Computed values

With r²SCAN, we obtain for a Ti dopant on a Hf site (Ti_Hf) in HZO (space group #7) (polar orthorhombic phase, Hf and Zr in alternate (001) planes, charge 0) (remark: such values missed their lab check, which had only other elements) an initial-state contribution to the Zr 3d XPS binding-energy shift from the pristine crystal, averaged over 2 atoms 3.4 Å from the defect centre of 0.00 eV, an initial-state contribution to the Zr 3d XPS binding-energy shift from the pristine crystal, averaged over 2 atoms 3.5 Å from the defect centre of -0.04 eV, a Hf 4f binding energy shift relative to defect-free bulk in the initial-state approximation (single atom 3.5 Å from the defect centre) of 0.00 eV, a Hf 4f binding energy shift relative to defect-free bulk in the initial-state approximation (single atom 3.6 Å from the defect centre) of -0.12 eV, a Zr 3d binding energy shift relative to defect-free bulk in the initial-state approximation (single atom 3.7 Å from the defect centre) of 0.09 eV and a Zr 3d binding energy shift relative to defect-free bulk in the initial-state approximation (single atom 4.0 Å from the defect centre) of -0.09 eV.

Calculations on F on O's site next to Ge on Zr's site in monoclinic ZrO2 (space group P21/c) (charge -1, on the O site with 3 Zr at 2.05 to 2.16 Å) with r²SCAN (remark: such values missed their lab check, which had only other elements) yield a Zr 3d binding energy shift relative to defect-free bulk in the initial-state approximation (single atom 2.9 Å from the defect centre) of -0.08 eV, a Zr 3d binding energy shift relative to defect-free bulk in the initial-state approximation (single atom 3.1 Å from the defect centre) of 0.00 eV and an initial-state contribution to the Zr 3d XPS binding-energy shift from the pristine crystal, averaged over 2 atoms 3.4 Å from the defect centre of -0.27 eV.